We ran rev-vdW-DF2 on NiCl₂(ad) → NiCl(ad) + Cl(ad) on Al/Ni-terminated NiAl(110) precovered with CH₃CH(CH₂)CH₃ at 3.2 × 10¹⁴ cm⁻² (supercell area of 0.94 nm²) and found that its r(Ni···Cl) of the scissile bond in the transition structure is 2.58 Å, its magnitude of the TS imaginary frequency with the slab atoms held fixed is 58 1/cm, its Bader charge on the adsorbate in the transition state (net) is -1.60 e and its ΔZPE‡ (forward) is -0.02 eV.